Computed values

Within r²SCAN, ordered Ga0.125Al0.875N (space group Cm) is found to have a vibrational contribution to the free energy at 50 K of 96 meV/atom, a vibrational contribution to the free energy at 100 K of 96 meV/atom, a vibrational contribution to the free energy at 200 K of 92 meV/atom, a vibrational contribution to the free energy at 298 K of 84 meV/atom, a vibrational contribution to the free energy at 600 K of 29 meV/atom and a vibrational contribution to the free energy at 1000 K of -95 meV/atom.
Electrons in AgCd2GaS4 (space group Pmn21) was studied in r2SCAN + SOC, where its thermoelectric power (TEP) at 900 K with doping of 1e+18 per cubic centimetre equals -416 uV/K, its thermoelectric power (TEP) at 900 K with doping of 1e+19 per cubic centimetre equals -226 uV/K and its thermoelectric power (TEP) at 900 K with doping of 1e+20 per cubic centimetre equals -82 uV/K.
BaMgCrF7 (space group P2_1/c) was studied in HSE06, where its ε_inf equals 2.31, its index of refraction equals 1.52, its birefringence equals 0.014, its normal-incidence reflectance below the band gap equals 0.043 and its electronic polarizability αe equals 9.36 Å³ per formula unit.
Ba3ZnNb2O9 (space group P-3m1) was studied in r²SCAN, where its most intense Raman peak equals 785 1/cm, its area % of the strongest Raman peak equals 53, its scattering efficiency per unit path length and solid angle of the strongest Raman peak equals 340 ×10⁻⁹ per cm per sr, its Raman efficiency summed over all modes equals 640 ×10⁻⁹ per cm per sr and its average electronic permittivity εel equals 4.72.
Ca5MgTe6 (space group C2/m) (at 300 K) was studied in r2SCAN+rVV10, where its upper cut-off frequency enclosing 50% of the integrated spectral thermal conductivity κ(ω) equals 38 1/cm and its upper cut-off frequency enclosing 90% of the integrated spectral thermal conductivity κ(ω) equals 91 1/cm.
Electrons in Zn3BeSe4 (space group P-43m) was studied in r2SCAN + SOC, where its thermoelectric power (TEP) at room temperature with doping of 1e+18 per cubic centimetre equals -263 uV/K, its thermoelectric power (TEP) at room temperature with doping of 1e+19 per cubic centimetre equals -100 uV/K and its thermoelectric power (TEP) at room temperature with doping of 1e+20 per cubic centimetre equals -26 uV/K.
Mg4B6O13 (space group I-43m) was studied in r²SCAN, where its electron Fröhlich parameter αe equals 2.16, its Eb (electron polaron) equals 215 meV, its polaronic electron mass equals 0.95 m₀, its Fröhlich polaron coupling constant for holes equals 7.10 and its average energy of the polar longitudinal-optic modes equals 97 meV.
Within r2SCAN+U, Ba3Mn2O8 (space group R-3m) is found to have a per-axis rms displacement of Ba atoms from equilibrium at 0 K of 0.040 Å, a per-axis rms displacement of Mn atoms from equilibrium at 0 K of 0.039 Å and a per-axis rms displacement of O atoms from equilibrium at 0 K of 0.067 Å.
Within HSE06 + SOC, YAgSeS (space group P2_1) is found to have an electrical conductivity per relaxation time σ/τ of the undoped material at 900 K of 2e-05 ×10¹⁸ per Ω m s.
Within r²SCAN, Ba4PdTi2O10 (space group Cmce) (at 600 K) is found to have an upper cut-off frequency enclosing 50% of the integrated spectral thermal conductivity κ(ω) of 65 1/cm and an upper cut-off frequency enclosing 90% of the integrated spectral thermal conductivity κ(ω) of 444 1/cm.
MgBeSi2As4 (space group I-4) was studied in r²SCAN, where its maximum thickness-shear electromechanical coupling coefficient k² equals 0.0 %, its largest effective e31 of a substrate-clamped film equals 0.06 C m⁻² and its maximum piezoelectric energy-harvesting figure of merit (FOM) equals 0 GPa.
AgAl3As2Te2 (space group P-4m2) (at 300 K) was studied in r2SCAN+rVV10, where its wavenumber below which modes carry 50% of the heat in a polycrystal with 100 nm grains equals 75 1/cm and its wavenumber below which modes carry 90% of the heat in a polycrystal with 100 nm grains equals 317 1/cm.